Calculated properties

formula & symmetry & system & theory & remark & result \\
\hline
3R-LaCuO$_2$ & - & (10$\bar{1}$0) facet, 7.8 Å film & DFT (PBE) & - & surface energy 1.5 J/m² \\
ordered Ba$_{0.75}$Sr$_{0.25}$FCl & I4mm & - & DFT (PBE) & - & aggregate compressional wave velocity V$_P$ 3.924 km s⁻¹; polycrystalline shear wave velocity 2.057 km s⁻¹; Debye temperature (elastic) 240.5 K \\
ordered Hf$_{0.5}$Ti$_{1.5}$CN & Pmm2 & neutral vacancy on the hafnium sublattice (VHf), 32-atom cell, from the pure elements & DFT-LDA & doubtful: it includes the strain energy of another functional's geometry & ΔE$_f$ 6.7 eV \\
NaLaO2 & - & (110) film, about 8 Å thick & DFT (r2SCAN) & - & calculated E$_g$ 2.2 eV \\
CsCl-type CsH & Pm$\bar{3}$m & (110) facet, 13.6 Å film & DFT (PBEsol) & - & IP 2.8 eV \\
IrO2 & P42/mnm & (001) surface, 7.9 Å film & PET-OMat-S (machine-learned potential) & - & surface energy 2.3 J/m² \\
B33 ZrNi & Cmcm & (001) facet, 12.2 Å film & DFT (PBE) & - & workfunction 3.9 eV \\
BaCa$_2$NSb & P4/mmm & - & SCAN & - & incompressibility 44 GPa \\
ordered Ge$_{0.5}$Si$_{0.5}$S$_2$ & I$\bar{4}$ & arsenic on the sulfur site (AsS), 1 in 20 & DFT (PBEsol) & - & net spin magnetization integrated over the cell 1 μ_B; maximum spin magnetic moment on a single atom 0.283 μ_B \\
Ta$_2$VC$_3$ & I4/mmm & (110) facet, 4.4 Å film & DFT (PBEsol) & - & mean distance to the closest neighbouring atom 2.081 angstrom; separation of the film's two opposite outermost atomic planes 2.213 angstrom; smallest interatomic separation 2.010 angstrom \\
CuPt-ordered InGaP2 & R3m & - & PET-MAD-S 1.6 (machine-learned potential) & - & formation energy per atom -0.4 eV per atom \\
LiZnP & F$\bar{4}$3m & (110) facet, 14.2 Å film & r²SCAN+D3(BJ) & - & electron affinity 2.8 eV \\
BaSrPb2O6 & Imm2 & - & revPBE & - & cell volume per atom 16 Å^3/atom \\
nickeline (NiAs) & - & (11$\bar{2}$0) facet, 5.4 Å film & DFT (PBE) & - & N(E) within ~0.4 eV of E$_F$ 0.643 states/eV per atom \\
ordered PbS$_{0.5}$Se$_{0.5}$ & R$\bar{3}$m & (11$\bar{2}$0) facet, 8.6 Å film & DFT (r2SCAN) & doubtful: it includes the strain energy of another functional's geometry & surface energy 0.3 J/m² \\
Zr$_2$PtSe$_2$S$_4$ & - & freestanding sheet & HSE06@PBE & - & IP 6.5 eV \\